According to HSE06, the Fe_{In} defect in amorphous InGaZnO4 (remark: this method failed its lab check; a learned potential made the glass; often metastable) has a standard deviation of the (0/-1) trap level above EV among sites of 0.14 eV.
At the HSE06 level, the H_{O} defect in amorphous TiO2 (remark: this method failed its lab check; a learned potential made the glass) shows a standard deviation of the (+1/0) trap level above EV among sites of 0.22 eV.